DFT results

amorphous InGaZnO4 of low density (5.53 g/cm³), In atom (bonded to 5 O; to 6 O without the defect; 2.56 Å from the defect) at an O vacancy (charge 0; the missing O was bonded to 3 In and 1 Ga; nearest metals In at 1.5 Å, Ga at 1.8 Å, In at 2.6 Å, In at 2.7 Å and Ga at 3.2 Å) by DFT (r2SCAN) (remark: not checked against measurements; a learned potential made the glass; includes a lasting rearrangement of the glass; with the core hole its sign may differ) → In 1s BE shift (initial state only) vs. mean In BE of the defect-free film 0.25 eV, change in the atom's initial-state In 1s binding energy on introducing the defect 0.22 eV